DFT results

α-GaN, indium-manganese pair (In(Ga)–Mn(Ga)), charge -1, spin 5/2, about Cs symmetry, nucleus: Ga with 4 N at 1.89 to 1.96 Å, 3.24 Å from the atom with the most spin, mean of 2 alike by DD-PBE0 on HSE06 geometries → C_Q(⁶⁹Ga) -13.4 MHz, ∫(ρ↑ − ρ↓) dV over the atom's Voronoi cell 0.011 electrons